First-principles data

1. product state of O-H* + RuCp2 → O-Ru(C5H5)* + CpH on amorphous HfO2 with 6.7 OH per nm², H2 adsorbed, slab cell with a surface area of 1.19 nm²: r²SCAN+rVV10 (remark: one patch of a glass that a learned potential made; the reference surface relaxed to a lower form) harmonic ΔS of adsorption at 250 °C and 1 bar -123 J/(mol K)